{"formula": "Lu₂Fe₁₇", "sg": "No. 166", "xc": "BEEF-vdW", "average DOS within approximately ±0.4 eV of the Fermi level [states/eV per atom]": 1.125, "spin polarization near the Fermi level [%]": -2.74, "maximum site-projected spin moment [μ_B]": 2.499}
{"formula": "Ag₃AuIn₅Sn₃", "sg": "No. 8", "xc": "HSE", "average DOS within approximately ±0.4 eV of the Fermi level [states/eV per atom]": 0.325}
{"formula": "AgZnTe₂", "sg": "No. 39", "xc": "GGA-PBEsol", "average DOS within approximately ±0.4 eV of the Fermi level [states/eV per atom]": 0.565, "energy per atom referenced to the I4̄2d atomic arrangement [meV atom⁻¹]": -1.164}
{"formula": "TaHfC₂", "sg": "No. 12", "case": "constrained to the TaNbC₂ lattice", "xc": "r²SCAN", "average DOS within approximately ±0.4 eV of the Fermi level [states/eV per atom]": 0.247}
{"formula": "Rh₂Au₄In₇Sn", "sg": "No. 6", "xc": "GGA-PBEsol", "average DOS within approximately ±0.4 eV of the Fermi level [states/eV per atom]": 0.389}
{"formula": "YC12", "sg": "Fm-3m", "case": "on the lattice of YB12", "xc": "HSE", "average DOS within approximately ±0.4 eV of the Fermi level [states/eV per atom]": 0.252}
{"formula": "RuCo₂Ni₂Si₁₀", "sg": "No. 160", "xc": "MS-PBEl", "average DOS within approximately ±0.4 eV of the Fermi level [states/eV per atom]": 0.261}
{"formula": "Ga₃B₅N₆Sb₂", "sg": "No. 6", "xc": "DFT-LDA", "remark": "doubtful: the cells may differ in a second way, such as a distortion that only some of them made, so their differences needn't come from the stated change", "average DOS within approximately ±0.4 eV of the Fermi level [states/eV per atom]": 0.130}